DFT results

## bixbyite In2O3 [Ia-3], interstitial N, charge +3, atom: In with 6 O at 2.08 to 2.43 Å, 2.8 Å from the defect
r2SCAN meta-GGA results
ground-state partial charge on indium from Bader analysis: 1.93 e
Δq_Bader(In) relative to the pristine bulk: -0.01 e

## ZB AsGa, silicon substituting for arsenic complexed with a vacant arsenic site, charge 0, atom: As with 4 Ga at 2.40 to 2.48 Å, 4.1 Å from the defect
r2SCAN ΔSCF results
remark: such values missed their lab check; one k-point can split like atoms by about 0.3 eV
ΔBE(As 3d) vs. defect-free bulk: 0.19 eV
As 3d BE shift due to initial-state effects, relative to the perfect lattice: 0.21 eV
screening contribution to the As 3d binding-energy shift with respect to the pristine crystal: -0.02 eV

## BF(NH2) → BF + NH2 (gas phase)
r2SCAN-D4//ωB97X-D3(BJ) results
remark: not checked against measurements
0 K bond dissociation energy: 3.64 eV

## single Mo adatom on the Ta_0.75Ti_0.25 top layer of Ta(110)
r2SCAN+rVV10 results
remark: this method missed its lab check on metal adatoms; the slab's magnetism may be an artefact; the added element's arrangement is assumed
adatom adsorption energy E_ads (gas-phase atom as zero, negative if bound): -4.758 eV

## non-crystalline HfO2 with 6.7 surface OH groups per square nanometer, reaction O-H* + HfCp(NMe2)3 → O-Hf(C5H5)(NMe2)2* + HNMe2 (HfCp(NMe2)3 = (cyclopentadienyl)tris(dimethylamido)hafnium) at a full inhibitor layer of aniline (bound by aniline + OH* → C6H6N* + H2O; 4.2 per nm²), supercell area 1.19 nm², p_gas = 10 Pa
transition-state theory on r2SCAN+rVV10 results
remark: not checked against measurements; a spectator ligand has slipped on or left its metal; a surface atom is drawn up, over an unknown barrier; an unconfirmed saddle; one patch of a glass that a learned potential made; with estimated vibrations
base-10 logarithm of the reverse rate coefficient in s⁻¹ at 250 °C: 8.2

## gas-phase reaction AsCl3 + NH3 → AsCl2(NH2) + HCl
CCSD(T)//PBE0-D3(BJ) results
remark: not checked against measurements
heat of reaction at 298 K (ΔH, negative if exothermic): 28.9 kJ/mol

## amorphous Ru80C20, melt-quenched
DFT (PBEsol) results
remark: not fully relaxed; a learned potential made the glass
minimum C–C nearest-neighbour separation: 2.65 Å
minimum C–Ru nearest-neighbour separation: 1.92 Å
minimum Ru–Ru nearest-neighbour separation: 2.29 Å

## gas-phase bond cleavage in AsH2(CF3)⁻ yielding AsH(CF3) + H⁻
ωB97M-V//ωB97X-D3(BJ) results
remark: not checked against measurements; the ion is at best metastable
ΔE_diss(0 K): 2.07 eV

## the gas-phase ion-pair formation e⁻ + B(NHMe)3 → B(NHMe)2⁺ + NHMe⁻ + e⁻
ωB97M-V//ωB97X-D3(BJ) results
remark: not checked against measurements
0 K thermochemical threshold energy: 9.97 eV

## h-BN-like Al0.83Sc0.17N with 12.5% In substitution on the cation sublattice, layers constrained to be planar, zero pressure, one Al34Sc8In6N48 SQS
HSE06 on r2SCAN+rVV10 geometries results
remark: not checked against measurements
relative energy (wurtzite phase = 0): 194.9 meV per formula unit

## adsorbed CF2 on clean CoSi2(111) with a Si–Co–Si triple layer as the outermost layer, non-dissociative adsorption, θ = 0.91 nm⁻²
r2SCAN+rVV10 results
remark: at best metastable, as a reacted form is lower in r2SCAN+rVV10
shortest bond length between an C atom of the adsorbate and an Co atom of the surface: 1.97 Å
shortest bond length between an C atom of the adsorbate and an Si atom of the surface: 1.94 Å
largest adsorption-induced change in C-F bond length: 0.044 Å

## (Ga, Ta) co-doped monoclinic Hf0.5Zr0.5O2 (P21/c) with 12.5% Ga and 12.5% Ta on the cation sites, zero pressure, one Hf12Zr12Ga4Ta4O64 SQS
r2SCAN meta-GGA results
remark: not checked against measurements
short lattice constant of the pseudocubic cell: 5.087 Å
intermediate edge length of the pseudocubic cell: 5.107 Å
long-axis lattice parameter of the pseudocubic cell: 5.322 Å